Simulation summary

LaYAu₃ [Cmcm, #63] | r2SCAN meta-GGA | mean Bader atomic volume of lanthanum 22.1 Å3 | mean Bader atomic volume of yttrium 15.8 Å3 | mean Bader atomic volume of gold 27.9 Å3
PdPt₂Bi₂ [R3̄m, #166] | r2SCAN meta-GGA | mean Bader atomic volume of palladium 19.8 Å3 | mean Bader atomic volume of platinum 20.6 Å3 | mean Bader atomic volume of bismuth 22.9 Å3